Computed values

1. orthorhombic perovskite BaZrS3, +3% biaxial strain in the (100) plane: DFT-PBEsol volume 24.2 Å3/atom
2. Ga2AlAs3 (space group Cc, #9): DFT (LDA) (remark: doubtful: it includes the strain energy of another functional's geometry) energy per atom referenced to the Imm2 atomic arrangement 0.026 meV per atom